Simulation summary

1. zinc blende ZnO co-doped with 8.33% Li and 8.33% Sc on the cation sites, no applied stress, one SQS realization with cell contents Zn40Li4Sc4O48: r²SCAN+rVV10 effective coordination number of Zn 4.0, mean Zn bond length 1.965 angstrom, effective coordination number of Sc 4.0, mean Sc bond length 1.981 angstrom, effective coordination number of Li 3.9, mean Li bond length 1.962 angstrom